Computed values

α-Sn in Fd-3m; LAK; zone-center transverse-optic mode frequency ω_TO: 176 cm⁻¹; longitudinal-optical (LO) phonon frequency at the Brillouin zone center: 176 cm⁻¹ [measured: zone-centre TO phonon 5.973 THz (α (diamond)), zone-centre LO phonon 197 cm⁻¹ (α, 300 K)]
CrBr3 (chromium(III) bromide) in R-3, rhombohedral; HSE06+D3 (remark: D3 may have made this false; the highest polar mode's); zone-center transverse-optic mode frequency ω_TO: 319 cm⁻¹
perovskite O3TiY; B3LYP (remark: the highest polar mode's); zone-center transverse-optic mode frequency ω_TO: 551 cm⁻¹
MgFe2O4 (magnesium ferrite) in Imma, orthorhombic; r2SCAN+D4 (remark: the highest polar mode's); zone-center transverse-optic mode frequency ω_TO: 675 cm⁻¹
WOCl4 (tungsten(VI) oxytetrachloride) in I4, tetragonal; r2SCAN+rVV10 (remark: the highest polar mode's); zone-center transverse-optic mode frequency ω_TO: 820 cm⁻¹
griceite (lithium fluoride); rev-vdW-DF2; zone-center transverse-optic mode frequency ω_TO: 297 cm⁻¹ [measured: zone-centre TO phonon 306 cm⁻¹ (NaCl type, infrared absorption)]
stibnite antimony(III) sulfide in Pnma, orthorhombic; DFT (PBEsol) (remark: the highest polar mode's); zone-center transverse-optic mode frequency ω_TO: 324 cm⁻¹
wurtzite beryllia in P63mc, hexagonal; PBE+D3 (remark: the highest polar mode's); zone-center transverse-optic mode frequency ω_TO: 732 cm⁻¹ [measured: zone-centre TO phonon 21.1 THz, or 704 cm⁻¹]
B1 rubidium chloride; vdW-DF3-opt2; zone-center transverse-optic mode frequency ω_TO: 125 cm⁻¹ [measured: zone-centre TO phonon 118 cm⁻¹ (single crystal, far-infrared absorption)]
B1 lithium chloride; PET-OMat, harmonic, on a structure that the potential relaxed and DFT didn't; zone-center transverse-optic mode frequency ω_TO: 170 cm⁻¹ [measured: zone-centre TO phonon 191 cm⁻¹ (table mostly at 300 K)]
CoTiO3 in R-3; PBE0 (remark: the highest polar mode's); zone-center transverse-optic mode frequency ω_TO: 701 cm⁻¹
rock-salt sodium fluoride in Fm-3m, cubic; rev-vdW-DF2; zone-center transverse-optic mode frequency ω_TO: 246 cm⁻¹ [measured: zone-centre TO phonon 239 cm⁻¹ (table mostly at 300 K)]